DFT results

ordered Hf0.5Zr0.5O2 in Pc, +0.5% biaxial strain in the (001) plane by r2SCAN -> volume 11 Å3/atom